Simulation summary

an O vacancy near the interface of monoclinic HfO₂(001) on amorphous SiO₂ (6.0 Å into the amorphous SiO2 from interface 1, total charge 0, reaction: Si-Si + HF → Si-F + H-Si) was studied in HISS (remark: one path at one site in one model; not checked against measurements), where its E_IS relative to neutral site + HF(g) equals -0.15 eV, its E_TS − E(site⁰) − E(HF, gas) equals 1.85 eV and its final-state energy on the reaction path, measured from the unreacted neutral site and isolated HF equals -1.25 eV.

Within ωB97M-V//ωB97X-D3(BJ), the gas-phase dissociation Pt(CO)3(CNMe)⁺ → Pt(CO)2(CNMe) + CO⁺ (CNMe: methyl isocyanide) (remark: not checked against measurements) is found to have a 0 K dissociation energy of 7.48 eV.

The point defect Zn(Si) in zinc-blende Si₀.₅Ge₀.₅ (F4̄3m) (an ordered alloy, charge 0, spin 1, about C3v symmetry, nucleus: Si with 4 Ge at 2.39 to 2.41 Å, 4.68 Å from the atom with the most spin, mean of 3 alike) was studied in HSE06 (remark: probably depends on the cell's size), where its N↑ − N↓ in the atom's Voronoi cell equals 0.017 electrons and its site-projected net spin of p character (PAW sphere) equals 0.008 electrons.

Within ωB97M-V//ωB97X-D3(BJ), the gas-phase dissociative electron attachment e⁻ + Hf(CF3)(NMe2)3 → Hf(NMe2)3 + CF3⁻ (remark: not checked against measurements) is found to have a 0 K thermochemical limit for the reaction of 2.07 eV.

Al(C₂H₅)F(ads) on Ni₂Al₃(101̄1) with Al termination was studied in r²SCAN+rVV10//rev-vdW-DF2 (remark: the same calculation in rev-vdW-DF2 missed its lab check), where its formation energy taking Al(s), CH₄(g), HF(g) and H₂(g) as the reference states equals -1.15 eV.

the homogeneous gas-phase protolytic reaction between Hf(CH₃O)₄ and HI producing Hf(CH₃O)₃I and CH₃OH was studied in r²SCAN-D4//ωB97X-D3(BJ) (remark: the same calculation in ωB97M-V missed its lab check on transition metals' reaction enthalpies), where its heat of reaction ΔH at 298 K equals -26.8 kJ/mol.

Within r²SCAN+rVV10, one Au adatom on strained Ru(0001) (ε_xx = ε_yy = +3%) is found to have a nearest-neighbor Ru distance at the saddle point of the minimum-barrier hop of 2.62 Å, an adatom z coordinate at the saddle point of the easiest hop, with the clean surface's topmost atom at z = 0 of 2.17 Å, a Bader charge at the transition state of the lowest-barrier hop of -0.30 e and an adatom local spin magnetic moment, magnitude, by Hirshfeld analysis at the saddle of the minimum-barrier hop of 0.00 μ_B.

Within transition-state theory on HSE06-D3(BJ)//r²SCAN+rVV10, the reaction GaCl(g) + H* → GaHCl* (insertion in a surface bond) at a surface In atom on InN (0001) face covered with adsorbed hydrogen (H on 3 of every 4 surface atoms, 1.30 nm² slab cell) (remark: not checked against measurements) is found to have a log10 r (r in s⁻¹ per free site), from the gas phase at 1 Torr and 700 °C of 4.4, a log10 k_ads→TS (k in s⁻¹) at 400 °C of 2.6, a log10 k_ads→TS (k in s⁻¹) at 550 °C of 4.4 and a log10 k_ads→TS (k in s⁻¹) at 700 °C of 5.7.

The etch step (*O)3SiF + CF2(g) → (*O)2SiF-CF2-*O (CF2 inserting into the Si-O back bond) on OH-functionalized amorphous SiO₂ at 4.1 OH/nm² (r(Si–F) 1.58 Å, r(Si–O) 1.60, 1.61 and 1.63 Å in the initial state, scission of the 1.60 Å bond, 1.45 nm² cell) was studied in HSE06-D3(BJ)//r²SCAN+rVV10 with a CCSD(T) cluster correction (remark: r2SCAN+rVV10 missed its lab check on barriers; one patch of a glass that a learned potential made; one site of one small amorphous model; the reference surface relaxed to a lower form; the surface is metastable, as it has a lower form), where its forward barrier from the adsorbed state equals 0.90 eV, its transition-state energy relative to the separated reactants equals 0.78 eV, its activation energy of the reverse reaction equals 0.89 eV and its largest energy rise from any state to a later one on the reaction profile (overall barrier) equals 0.90 eV.

TS1 for Ga–Sb cleavage by H₃PO₄ in the GaSb cluster model GaCl₂(H₂O)-SbH₂ in aqueous solution (3 further explicit waters, etchant at 1 mol/L, a path on which the metal first binds the new group; at this point: Ga-O forms, Ga-O breaks and 2 H transfers) was studied in ωB97M-V/SMD//B3LYP-D4, where its Wiberg bond order between the central Ga and the leaving Sb equals 1, its q_IAO(central Ga) equals 0.61 e, its IAO atomic charge on the departing Sb atom equals 0.22 e and its WBI of the forming Ga–O bond equals 0.16.

TaF₅(a) → TaF₄(a) + F(a) on Si-terminated TaSi₂(101̄2) predosed to a coverage of 6.5 I atoms/nm² (lateral cell area: 1.53 nm²) was studied in harmonic transition-state theory on RPBE//rev-vdW-DF2 (remark: the surface itself rearranges; an adsorbed state may be short-lived; the search may have missed a lower arrangement of the layer; may be too fast, as any rise to the separated fragments isn't counted; the reactant is unbound in this method, so this means little), where its log₁₀ of the forward rate constant k_f (s⁻¹) at 200 °C equals -8.8, its log₁₀ of the forward rate constant k_f (s⁻¹) at 300 °C equals -5.2 and its log₁₀ of the forward rate constant k_f (s⁻¹) at 400 °C equals -2.7.

Within harmonic transition-state theory on optB88-vdW//rev-vdW-DF2, the reaction Ir(hfac)(CO)2* → Ir(hfac)(CO)* + CO* on Ir(111) precovered with 23.0 B per nm² (1.61 nm² cell, hfac: hexafluoroacetylacetonate) (remark: the same calculation in rev-vdW-DF2 missed its lab check on clean surfaces' barriers; the layer has a lower arrangement that the search missed; the surface itself rearranges; the layer rearranges into a higher form than its reference, and a lower one may exist; the search may have missed a lower arrangement of the layer; may be too fast, as any rise to the separated fragments isn't counted) is found to have a log₁₀ of the surface reaction probability per collision from the gas phase at 300 °C of 0.0.

An O atom (bonded to 2 Ga and 1 Zn; 3.95 Å from the defect) at an O vacancy (charge +2; the missing O was bonded to 3 Ga; nearest metals Ga at 1.9 Å, Ga at 2.2 Å, Ga at 2.3 Å, Ga at 3.0 Å and Ga at 3.5 Å) in amorphous gallium-zinc oxide (5:1 Ga:Zn) was studied in LAK on r²SCAN geometries (remark: such values missed their lab check; a learned potential made the glass), where its ¹⁷O quadrupole coupling C_Q (eQV_zz/h) equals 4.62 MHz.

Within r²SCAN with a full core hole, an O atom (neighbours Ga at 1.81 Å (which has 4 O), Ga at 1.88 Å (5 O), Zn at 2.07 Å (5 O)) in amorphous InGaZnO_x (In/Ga/Zn molar ratio 1/4/1) (defect-free quenched configuration #5, spectral broadening 1 eV, measured ZnO peak used as the energy calibration standard) (remark: such values missed their lab check; a learned potential made the glass) is found to have an O K-edge absorption threshold (taken at a cross-section of 0.25 Mb) of 532.30 eV, a normalized first moment of the O K-edge XAS spectrum over 528–548 eV of 538.92 eV, an E_peak (O K-edge XAS, peak 1 of 4) of 534.0 eV, an O K-edge absorption peak energy (2nd of 4 peaks) of 537.7 eV, an E_peak (O K-edge absorption, peak 3 of 4) of 541.2 eV and an O K-edge XAS peak position (4th of 4 peaks) of 545.6 eV.

Within r²SCAN molecular dynamics, the recoil ejection of Ti from the surface of unterminated rutile TiO₂(110) (Ti atom 1.44 Å below the topmost atom, with 5 Ti-O bonds to the surface, recoil along the outward surface normal, 1.15 nm² cell, 0 K) (remark: not checked against measurements; the free atom's calculated spin isn't the real one's; from the kinematics of one elastic head-on hit from behind, so not a sputtering threshold) is found to have a minimum He projectile energy E_min for the threshold recoil of 93.4 eV, a minimum Ne projectile energy E_min for the threshold recoil of 31.9 eV, a minimum Ar projectile energy E_min for the threshold recoil of 26.8 eV, a minimum Kr projectile energy E_min for the threshold recoil of 28.7 eV, a minimum Xe projectile energy E_min for the threshold recoil of 34.0 eV and an incident e⁻ energy at the onset of ejection by direct momentum transfer of 413 keV.

The point defect C(Al) in corundum (aluminium oxide) was studied in HSE06 (remark: the host's gap may be too narrow; this method missed its lab check), where its ε(0/-) − E_v equals 5.02 eV and its E_c − ε(0/-) equals 3.10 eV.

Cu on Si's site in 3C-SiC (F-43m) (net spin 2 μB at charge -1 and 1 μB at charge -2) was studied in r²SCAN (remark: the spin is unsure; such energies were too low in their lab check), where its E_abs for electron photoemission to the conduction band from q = -2 (vertical) equals 0.28 eV and its vertical transition energy for radiative hole capture, initial charge state -2 equals 1.44 eV.

An O atom (of a hydroxyl; neighbours Ga at 1.86 Å (which has 4 O), Zn at 1.92 Å (4 O); H at 0.982 Å; 0.98 Å from the defect) at interstitial H (charge +1; as a hydroxyl; nearest metals Ga at 2.4 Å, Zn at 2.4 Å, In at 3.1 Å, Ga at 3.3 Å and Ga at 3.3 Å) in low-density amorphous InGaZnO₄ (5.24 g/cm³) (1 eV line broadening, absolute energy scale set by the measured peak of ZnO) was studied in LAK with a full core hole on r²SCAN geometries (remark: such values missed their lab check; a learned potential made the glass), where its O K-edge absorption threshold (taken at a cross-section of 0.25 Mb) equals 534.24 eV, its normalized first moment of the O K-edge XAS spectrum over 528–548 eV equals 539.32 eV, its E_peak (O K-edge XAS, peak 1 of 2) equals 537.0 eV and its O K-edge absorption peak energy (2nd of 2 peaks) equals 546.3 eV.

Within PW6B95-D3(BJ)//ωB97X-D3(BJ), the homogeneous gas reaction in which TaH(CH₃)₂Cl₂ and AlH₃ swap ligands to yield TaH₂(CH₃)Cl₂ and AlH₂(CH₃) (remark: not checked against measurements) is found to have a heat of reaction ΔH at 298 K of 4.3 kJ/mol.

Ca-substituted wurtzite ZnO (25% cation-site substitution) ((0001) layer biaxially strained by +3%, one Zn₃₆Ca₁₂O₄₈ quasirandom cell, no configurational averaging) was studied in r²SCAN (remark: not checked against measurements), where its longitudinal acoustic velocity along c (open circuit) equals 5.73 km s⁻¹.

Within rev-vdW-DF2, the reaction Pt(CH3)3(Cp)* → Pt(CH3)3* + (Cp)* on Si-terminated PtSi(011) (axes b < a < c) precovered with 2.5 H per nm² (lateral cell area: 1.58 nm²) (remark: this method missed its lab check on clean surfaces' barriers; the path may rise further; any barrier to entering the layer is left out; only an estimate, as no saddle converged) is found to have an E_TS relative to the gas-phase reactant of -0.46 eV.

Within RPBE on r²SCAN geometries, the recoil ejection of Hf from the surface of hydroxylated monoclinic HfO2(001), with 7.6 bridging OH per nm² (kick along the outward normal to the Hf atom, which has 6 Hf-O bonds to the surface and lies 1.70 Å below the highest atom, 1.06 nm² cell at 0 K) (remark: not checked against measurements) is found to have an energy cost of removing a neutral hafnium atom with all atomic positions fixed of 22.16 eV.

Within RPBE on rescaled r²SCAN geometries, a freestanding 0.58-nm-diameter nanowire oriented along the [001] direction of Ru₂Si (Pnma) (Ru₁₀Si₅ per period, 15 atoms in total) (remark: this method missed its lab check on elements' work functions; partly reconstructed from the ideal cut) is found to have an electron work function of 4.42 eV.

The (La(Zr) + W(Hf)) complex in ordered Hf₀.₅Zr₀.₅O₂ (Pc) (polar orthorhombic phase, Hf and Zr in alternate (001) planes, charge -2, spin 3/2, about C1 symmetry, nucleus: La with 8 O at 2.21 to 2.83 Å, part of the defect, 3.65 Å from the atom with the most spin) was studied in r²SCAN on HSE06 geometries, where its N↑ − N↓ in the atom's Voronoi cell equals 0.015 electrons.